Task: estimate the r²SCAN+rVV10 with HSE06 band edges result for 1L-InSe/1L-In2Se3-down.
Answer: conduction band offset (top layer relative to the bottom layer) -0.0858 eV

Task: estimate the r²SCAN+rVV10 with HSE06 band edges result for 1L-WSSe/1L-GeSe.
Answer: conduction band offset (top layer relative to the bottom layer) -0.163 eV

Q: What does r²SCAN+rVV10 with HSE06 band edges give for 1L-CdPSe3/1L-GeSe?
A: The conduction band offset (top layer relative to the bottom layer) is -0.670 eV.

Q: What does r²SCAN+rVV10 with HSE06 band edges give for MgBr2 on antimonene?
A: The conduction band offset (top layer relative to the bottom layer) is 1.22 eV.

Q: What does r²SCAN+rVV10 with HSE06 band edges give for 1L-SnS/1L-PbFI?
A: The conduction band offset (top layer relative to the bottom layer) is 1.26 eV.

Task: estimate the r²SCAN+rVV10 with HSE06 band edges result for 1L-WSeS/1L-In2Se3-tet.
Answer: conduction band offset (top layer relative to the bottom layer) -0.0168 eV

Q: What does r²SCAN+rVV10 with HSE06 band edges give for 1L-WTeS/1L-In2Se3-tet?
A: The conduction band offset (top layer relative to the bottom layer) is -0.408 eV.

Task: estimate the r²SCAN+rVV10 with HSE06 band edges result for 1L-PtSeTe/1L-ZrNCl.
Answer: conduction band offset (top layer relative to the bottom layer) 0.856 eV